Simulation summary

At the HSE06 hybrid DFT level, MnFe2SiGe in #6 shows an electronic DOS in a window of about ±0.4 eV centered on the Fermi energy of 0.345 states/eV per atom, a spin polarization around the Fermi energy of -26.47 % and a highest spin moment of any atom of 3.921 μB.
According to DFT (PBEsol), Mn8Ru3Pd in #123 (remark: doubtful) has an electronic DOS in a window of about ±0.4 eV centered on the Fermi energy of 1.039 states/eV per atom, a spin polarization around the Fermi energy of 20.20 %, a GH of 74.40 GPa, a Hill-averaged Young's modulus of 196.3 GPa, an elastic constant C11 of 211.7 GPa and an elastic constant C12 of 175.3 GPa.
According to HSE06 hybrid DFT, HfTa2Ir3Zn6 in Cmm2 has an electronic DOS in a window of about ±0.4 eV centered on the Fermi energy of 0.326 states/eV per atom.
According to r2SCAN+SOC, Ba4Pd4Li3AgZn4 in #160 has an electronic DOS in a window of about ±0.4 eV centered on the Fermi energy of 0.496 states/eV per atom.
At the HISS level, TiNi3Si2 in #12 (at the lattice parameters of ZrNi3Si2) shows an electronic DOS in a window of about ±0.4 eV centered on the Fermi energy of 0.396 states/eV per atom.
At the DFT (PBEsol) level, HfTiAg10 in #139 shows an electronic DOS in a window of about ±0.4 eV centered on the Fermi energy of 0.557 states/eV per atom.
According to DFT-LDA, SrBi2S4 in R-3m (R-3m order with 20% unlike pairs) has an electronic DOS in a window of about ±0.4 eV centered on the Fermi energy of 0.553 states/eV per atom.
At the HSE06 hybrid DFT level, ZrScZn4 in P63mc shows an electronic DOS in a window of about ±0.4 eV centered on the Fermi energy of 0.728 states/eV per atom.
According to HSE06 hybrid DFT, WMoRuCo5 in #5 (uniaxial strain ε = -1.6% along [010]) has an electronic DOS in a window of about ±0.4 eV centered on the Fermi energy of 0.469 states/eV per atom, an energy relative to the unstrained structure of 4.222 meV atom⁻¹ and a tension-positive uniaxial stress of -7.343 GPa.
At the r2SCAN meta-GGA level, TiVWCo9 in #160 (-3.6% (11-20) biaxial strain, out-of-plane dimension fixed) shows an electronic DOS in a window of about ±0.4 eV centered on the Fermi energy of 0.815 states/eV per atom and a mean biaxial stress (tension positive) of -28.34 GPa.
According to SCAN, Ni2Pd4Cu3In3 in #156 (remark: doubtful: the average over energy may be far from the value at the Fermi level itself, and can even change the other way) has an electronic DOS in a window of about ±0.4 eV centered on the Fermi energy of 0.523 states/eV per atom.
According to HSE06 hybrid DFT, Sc6SnGeS4 in #12 (uniaxial strain ε = +2% along [010]) has an electronic DOS in a window of about ±0.4 eV centered on the Fermi energy of 0.410 states/eV per atom.